## RbYCdCl6 [P-31c]
r²SCAN+rVV10 results
effective mass of conduction electrons within the a–b plane: 0.78 m_e
effective electron mass in the c direction: 5.1 m_e

## CaIrF6 [C2/m]
r²SCAN results
total magnetic moment per atom: 0.0 μB per atom

## Ba2Au3Zn2 [Cmcm]
r²SCAN results
interband part of Im ε(ω) at a photon energy of 0.5 eV: 72
interband part of Im ε(ω) at a photon energy of 0.75 eV: 45
interband part of Im ε(ω) at a photon energy of 1 eV: 32
interband part of Im ε(ω) at a photon energy of 1.25 eV: 31
interband part of Im ε(ω) at a photon energy of 1.5 eV: 23
interband part of Im ε(ω) at a photon energy of 2 eV: 11

## ScCoGa5 [P4/mmm]
r²SCAN results
mean atomic volume: 16 Å^3/atom